Calculated properties

We ran rev-vdW-DF2 on the reaction HI* → H* + I* on Si-terminated tetragonal WSi2(112) precovered with 6.4 I per nm² (1.24 nm² cell) (remark: the surface itself rearranges) and found that its TS I···H distance (bond cleavage) is 1.83 Å, its magnitude of the TS imaginary frequency with the slab atoms held fixed is 322 cm⁻¹, its Bader charge on the adsorbate in the transition state (net) is -0.21 e and its ΔZPE‡ (forward) is -0.08 eV. We ran PBEsol ΔSCF on r2SCAN+rVV10 geometries on a surface Hf atom (bonded to 5 O, and to 2 F of the adsorbate; 0.9 Å below the adsorbate-free surface's top heavy atom) beside intact adsorbed MoF6 on bare (001) surface of monoclinic HfO2 (coverage 0.95 per nm²) (remark: its lab check passed, but had no case like this; the surface is metastable, as it has a lower form; partly dissociated, with a bond stretched by over 18%; at best metastable, as a reacted form is lower; a bond of the surface opens; less sure for a transition metal in a compound) and found that its Hf 4f7/2 binding energy shift relative to the substrate peak is 0.49 eV. We ran rev-vdW-DF2 on an ordered monolayer of the thiol C11H22S (R-SH → RS* + ½ H2, R = undec-10-enyl) on clean rhodium (111) surface (5.36 molecules per nm², 1 per cell) (remark: not checked against measurements) and found that its per-molecule reaction energy ΔEr (from the uncoated surface and gaseous reactant, ΔEr < 0 favorable) is -2.62 eV, its area-normalized reaction energy with respect to the uncoated substrate and the vapor (negative values favorable) is -14.1 eV/nm² and its substrate workfunction (WF) before SAM deposition is 5.46 eV. We ran CCSD(T) with measured sublimation enthalpies on the reaction Mo(C6H6)2(g) + 12 O2(g) → Mo(s) + 12 CO2(g) + 6 H2(g) and found that its change in enthalpy on reaction, ΔH, at 298 K is -51.95 eV. We ran r²SCAN on Os on Ga's site in zinc-blende GaAs (space group F-43m) (in its lowest form at each charge) and found that its charge-state transition level (+1/0) referenced to the VBM is 0.69 eV, its pressure derivative of the (+1/0) level position above the valence-band maximum is -5 meV/GPa and its pressure derivative of the (+1/0) level depth below the conduction-band minimum is 116 meV/GPa. When 2H-phase WSe2 (P63/mmc) with 1% Sb-for-Se substitution (dopant concentration 3.2×10²⁰ cm⁻³) (bulk layered crystal, periodic array of neutral dopants, at the undoped r2SCAN+rVV10 lattice, no spin-orbit coupling) is calculated with TASK on r2SCAN+rVV10 geometries (remark: not checked against measurements), the band velocity at the Fermi surface normalized to the undoped band's (corrected for the dopant array's band folding) is 0.95, the unfolded-band spectral weight at kF is 88 %, the contribution of antimony orbitals to the band on the Fermi surface (FS) is 3.1 % and the pre-doping band weight on the replaced atom at EF is 0.3 %. We ran PBEsol + harmonic transition-state theory on rescaled r2SCAN geometries and vibrations on O migration by the interstitial mechanism in ZrSi2 (space group Cmcm) (in the fastest direction, along [100]) (remark: not checked against measurements; an unconverged hop may be higher; most of the impurity would be trapped at vacancies, so a measured diffusivity would be lower) and found that its log₁₀[D(100 °C)/(m² s⁻¹)] is -14.6, its log₁₀[D(400 °C)/(m² s⁻¹)] is -10.9, its log₁₀[D(800 °C)/(m² s⁻¹)] is -9.1, its Arrhenius activation energy Ea of diffusion at 400 °C is 0.62 eV and its log10 of the diffusion pre-exponential factor D0 (m²/s) at 400 °C is -6.2. When a 6-atom Mg cluster on Al(111) (unreacted with the surface) is calculated with GGA-PBEsol (remark: the same calculation in r2SCAN+rVV10 missed its lab check), the energy change on going from the flat-lying to the heaped or upright form is 0.24 eV. We ran HSE06 on r2SCAN geometries on Te_P substitutional defect at a 30° Shockley partial with P core in InP (space group No. 216) (Burgers vector 1/6⟨112⟩, line along ⟨110⟩, glide plane (111), core structure: glide set, with its core atoms paired along the line, one defect per 16.7 Å of line) (remark: not checked against measurements; includes the potential of a charged line, which depends on the cell) and found that its charge transition level ε(+1/-1) at the dislocation core, relative to the bulk VBM is 0.87 eV. When a Ga atom (bonded to 4 O; 2.99 Å from the defect) at an O vacancy holding one H (charge +1; as H on metal; the missing O was bonded to 1 In and 2 Ga; nearest metals Ga at 2.0 Å, In at 2.1 Å, Ga at 3.0 Å, Ga at 3.1 Å and Ga at 3.6 Å) in amorphous ternary oxide containing indium and gallium in a mole ratio of 1 to 5 is calculated with HSE06 on r2SCAN geometries (remark: such values missed their lab check; a learned potential made the glass), the quadrupole interaction constant C_Q of the ⁷¹Ga nucleus is 24.0 MHz. When an O atom (neighbours Ga at 1.91 Å (which has 4 O), Zn at 2.08 Å (5 O), In at 2.16 Å (6 O), In at 2.16 Å (5 O)) in InGaZnO4 (amorphous, low density, 5.24 g/cm³) (defect-free, quenched sample 6, 1 eV broadening, energy scale calibrated to ZnO's measured peak) is calculated with r2SCAN with half a core hole (remark: not checked against measurements; a learned potential made the glass), the O K-edge XAS peak cross-section (1st of 4 peaks) is 0.85 Mb, the X-ray absorption cross-section σ at the 2nd of 4 O K-edge peaks is 0.99 Mb, the O K-edge NEXAFS cross section at the 3rd of 4 maxima is 0.90 Mb and the O K-edge absorption cross section at the 4th of 4 peaks is 0.46 Mb. When an O vacancy with added F near the interface of orthorhombic Hf0.5Zr0.5O2(100) on amorphous SiO2 (0.7 Å into the orthorhombic Hf0.5Zr0.5O2 from interface 1) is calculated with r²SCAN (remark: one site in one model; a lower state of another sort isn't counted; not checked against measurements), the binding energy (positive if bound) relative to interstitial F 3.5 Å into the orthorhombic Hf0.5Zr0.5O2 (Fermi level at the VBM of orthorhombic Hf0.5Zr0.5O2) is 2.84 eV and the binding energy (positive if bound) relative to interstitial F 3.5 Å into the orthorhombic Hf0.5Zr0.5O2 (Fermi level at mid-gap of orthorhombic Hf0.5Zr0.5O2) is 2.84 eV.